With r2SCAN, we obtain for MgCdScN in P2/c (2 + 2 superlattice) a volume per atom of 18.0 Å³/atom.
With r2SCAN, we obtain for Ir2NbTiSiGe in #156 ((1,1) superlattice) a volume per atom of 14.9 Å³/atom.
With PBEsol, we obtain for Zn2NiCoSc2 in #51 ((2,2) superlattice) a volume per atom of 14.4 Å³/atom.
Calculations on BeAl2Te4 in I-4 with PBEsol yield a volume per atom of 28.1 Å³/atom.
With SevenNet-0 (machine-learned potential), we obtain for SiGe in #4 ((2,2) superlattice) a volume per atom of 20.5 Å³/atom.
With HISS, we obtain for HfFeZn4 in F-43m a volume per atom of 14.3 Å³/atom.
Calculations on Pt2Pd2Fe3Co3 in Pmm2 (1 + 1 superlattice) with MACE-MPA-0 (machine-learned potential) yield a volume per atom of 13.4 Å³/atom.
With r2SCAN, we obtain for K2AlInSb2 in Cm (3 + 3 superlattice) a volume per atom of 34.8 Å³/atom.
With PET-OMAD-S+D3(BJ) (machine-learned potential), we obtain for Li4SiGeTe6 in #25 ((1,1) superlattice) a volume per atom of 27.4 Å³/atom.
Calculations on CoCu3 in I4/mmm with PBEsol yield a volume per atom of 11.1 Å³/atom.
With PBEsol, we obtain for InPdNiCoSb in #26 ((2,2) superlattice) a volume per atom of 16.1 Å³/atom.
Calculations on LiNaB2C2 in #187 ((4,4) superlattice) with SevenNet-l3i5 (machine-learned potential) yield a volume per atom of 8.6 Å³/atom.
With MACE-MPA-0 (machine-learned potential), we obtain for Ta6RhSb in Pm-3 (1 + 1 superlattice) a volume per atom of 17.7 Å³/atom.
With SevenNet-l3i5 (machine-learned potential), we obtain for Mg2Y3Al in P-3m1 a volume per atom of 25.9 Å³/atom.
Calculations on HfIrSi in Pnma with HISS yield a volume per atom of 15.5 Å³/atom.
Calculations on RuHfGe in #187 with r2SCAN yield a volume per atom of 16.5 Å³/atom.